Simulation summary

Q: What does WC give for Bi2 La3 O9 Ti1 (space group #65)?
A: The N(E) within ~0.4 eV of EF is 0.583 states/eV per atom.